DFT results

* Ba2IrPdO6 (Fm-3m): LDA+U density of states within about 0.2 eV of the Fermi energy 1.254 states/eV per atom
* GaNiHf (P-62m): DFT-PBEsol density of states within about 0.2 eV of the Fermi energy 0.319 states/eV per atom
* Au2PtLa (C2/c), at 3 GPa: AM05 density of states within about 0.2 eV of the Fermi energy 0.425 states/eV per atom
* Ni2CoNb3Si3 (P3m1), in the Hf3CoNi2Si3 lattice: DFT-PBEsol (remark: doubtful: the average over energy may be far from the value at the Fermi level itself, and can even change the other way) density of states within about 0.2 eV of the Fermi energy 0.585 states/eV per atom
* hexagonal close-packed Ru: DFT (LDA) density of states within about 0.2 eV of the Fermi energy 0.748 states/eV per atom, mean Fermi velocity ⟨vF⟩ 7.246 10⁵ m/s
* MoTi4C2N3 (R3m): DFT-r2SCAN density of states within about 0.2 eV of the Fermi energy 0.383 states/eV per atom
* KNiCl3 (Pm-3m): PBEsol+SOC (remark: not the ground state; doubtful) density of states within about 0.2 eV of the Fermi energy 0.327 states/eV per atom
* CdGeP2 (P-4m2), in the CdSnP2 lattice: DFT-r2SCAN density of states within about 0.2 eV of the Fermi energy 0.102 states/eV per atom
* SnTa4C2Se (P-6m2): DFT-r2SCAN density of states within about 0.2 eV of the Fermi energy 0.354 states/eV per atom
* TaVSi (P4/nmm): DFT-PBEsol density of states within about 0.2 eV of the Fermi energy 0.544 states/eV per atom, c11 249.7 GPa, c12 261.8 GPa, c13 126.1 GPa, c33 424.7 GPa, c44 124.8 GPa
* NiMnCo2Ru4 (Amm2): DFT-r2SCAN (remark: doubtful) density of states within about 0.2 eV of the Fermi energy 0.926 states/eV per atom, near-EF spin polarization 14.60 %, shear modulus (VRH average) 113.7 GPa, VRH-averaged elastic modulus E 291.7 GPa, largest local spin magnetic moment μ_spin 3.228 μB, polycrystalline Poisson's ratio ν (Hill average) 0.282
* AlNb8 (I4/mmm), in the Nb8In lattice: r²SCAN+SOC density of states within about 0.2 eV of the Fermi energy 1.081 states/eV per atom
* PtCeSi (I41md), at 3 GPa: DFT-PBEsol density of states within about 0.2 eV of the Fermi energy 1.564 states/eV per atom
* MgCu2La2 (Immm): DFT-r2SCAN density of states within about 0.2 eV of the Fermi energy 0.743 states/eV per atom
* AlFe6Ge (P-6m2), AFM, alternating (0001) planes: optB88-vdW density of states within about 0.2 eV of the Fermi energy 1.287 states/eV per atom, largest local spin magnetic moment μ_spin 1.591 μB
* NbHf3CN3 (Amm2): TM density of states within about 0.2 eV of the Fermi energy 0.299 states/eV per atom
* Sc2PBi (P63/mmc): DFT-r2SCAN density of states within about 0.2 eV of the Fermi energy 0.426 states/eV per atom, shear modulus (VRH average) 39.29 GPa, VRH-averaged elastic modulus E 101.2 GPa, c11 111.1 GPa, c12 46.99 GPa, c13 71.74 GPa
* CoW2B2 (P4/mbm): DFT-r2SCAN density of states within about 0.2 eV of the Fermi energy 0.625 states/eV per atom
* Sn3Pu (Pm-3m): PBEsol+SOC (remark: not the ground state) density of states within about 0.2 eV of the Fermi energy 1.520 states/eV per atom, largest local spin magnetic moment μ_spin 4.683 μB, maximum absolute site-resolved orbital moment m_orb 2.126 μB
* PtBaK2O4 (I-4m2): optB88-vdW (remark: doubtful: a missing or small moment may come from starting with too little spin, or none) density of states within about 0.2 eV of the Fermi energy 1.434 states/eV per atom
* SrCaCd2O4 (I4/mmm), on the lattice of SrCaCu2O4: DFT-PBEsol density of states within about 0.2 eV of the Fermi energy 0.131 states/eV per atom
* Cu2AgI4 (P-42m), (110) biaxial strain, ε = +2%: DFT-r2SCAN density of states within about 0.2 eV of the Fermi energy 0.797 states/eV per atom, ΔE vs. the undeformed cell 3.347 meV atom⁻¹, half-trace of the in-plane stress tensor (compression negative) 0.796 GPa
* SnZn2Ba2 (C2/c): HISS density of states within about 0.2 eV of the Fermi energy 0.490 states/eV per atom
* Ni2TiHfSi2 (Amm2), under biaxial strain of +3% in the (001) plane, other dimensions fixed: optB86b-vdW (remark: doubtful: the average over energy may be far from the value at the Fermi level itself, and can even change the other way) density of states within about 0.2 eV of the Fermi energy 0.601 states/eV per atom
* MoTaSi (P-62m): OFR2 density of states within about 0.2 eV of the Fermi energy 0.344 states/eV per atom
* NbZr2Hf2N5 (R-3m), in the Hf2Ti2NbN5 lattice: DFT-r2SCAN (remark: doubtful) density of states within about 0.2 eV of the Fermi energy 0.337 states/eV per atom
* ZnAuPt2Ba4 (P-6m2), (11-20) biaxial strain, ε = +1.6%: DFT-PBEsol density of states within about 0.2 eV of the Fermi energy 0.740 states/eV per atom
* MoSrPO2 (P4/mmm), at 4 GPa: DFT (LDA) density of states within about 0.2 eV of the Fermi energy 0.304 states/eV per atom
* Bi2Ti3TaP2 (P3m1): SCAN+rVV10 density of states within about 0.2 eV of the Fermi energy 0.400 states/eV per atom
* NiVHf2Si4 (Pmm2): DFT-PBEsol density of states within about 0.2 eV of the Fermi energy 0.528 states/eV per atom
* ZnPd3Sr2Ge4 (P-4m2), -0.5% strain applied along the [001] axis: DFT-r2SCAN density of states within about 0.2 eV of the Fermi energy 0.416 states/eV per atom, ΔE vs. the undeformed cell 0.040 meV atom⁻¹, uniaxial stress (+ tensile, − compressive) -0.365 GPa
* In5Ni2Zr (I4/mmm), under biaxial strain of +1.5% in the (001) plane, other dimensions fixed: DFT-r2SCAN density of states within about 0.2 eV of the Fermi energy 0.369 states/eV per atom, ΔE vs. the undeformed cell 5.591 meV atom⁻¹, half-trace of the in-plane stress tensor (compression negative) 3.129 GPa